Compound	Symmetry	Case	Theory	Remark	Result
β-trisilicon tetranitride	-	substitutional rhenium impurity at the silicon site (Re_{Si}), total magnetic moment 1 μB for q = -4 and 2 μB for q = -5, metastable configuration at q = -5	HSE06	one charge is never the lowest (negative U); an unsure charge correction; one charge would lose its carrier to a band; such values missed their lab check	full width at half maximum of the emission band at 0 K for hole capture at charge -5 0.46 eV
gallium mononitride (GaN)	-	vacancy–hydrogen complex (V_{Ga}–H_{i}), N↑ − N↓ equivalent to 2 μB at q = 0 and 1 μB at q = -1	r2SCAN	the spin is unsure; such values missed their lab check	luminescence band width at 0 K for capture of an electron by the defect with charge 0 0.30 eV; full width at half maximum of the emission band at 0 K for hole capture at charge -1 0.32 eV
monoclinic hafnium(IV) oxide	P21/c, no. 14	substitutional arsenic impurity at the oxygen site (As_{O}), 4-coordinate O site, mean O–Hf bond length 2.20 Å, spin-only moments 0 μB (charge +5) and 1 μB (charge +4), charge +5 in a higher-lying local minimum	DD-r²SCAN	it has rearranged away from the named sites; one charge is never the lowest (negative U); an unsure charge correction; such values missed their lab check	luminescence band width at 0 K for capture of an electron by the defect with charge +5 0.57 eV
4H-carborundum	P63mc, no. 186	substitutional mercury impurity at the silicon site (Hg_{Si}), Si(h) site, total magnetization 1 μ_B (q = -1) and 0 μ_B (q = -2)	HISS	such values missed their lab check	luminescence band width at 0 K for capture of an electron by the defect with charge -1 0.35 eV; full width at half maximum of the emission band at 0 K for hole capture at charge -2 0.33 eV
elemental silicon (Si)	-	germanium–hydrogen complex (Ge_{Si}–H_{i}), total magnetic moment 1 μB for q = 0 and 0 μB for q = -1, metastable configuration at q = 0	HISS	one charge is never the lowest (negative U); such values missed their lab check	luminescence band width at 0 K for capture of an electron by the defect with charge 0 0.14 eV; full width at half maximum of the emission band at 0 K for hole capture at charge -1 0.12 eV
alpha-quartz silicon(IV) oxide	P3221, no. 154	magnesium–hydrogen complex (Mg_{Si}–H_{i}), N↑ − N↓ equivalent to 1 μB at q = +2 and 0 μB at q = +1	DD-r²SCAN	it has rearranged away from the named sites; the same atoms are lower as another defect; such values missed their lab check	luminescence band width at 0 K for capture of an electron by the defect with charge +2 0.73 eV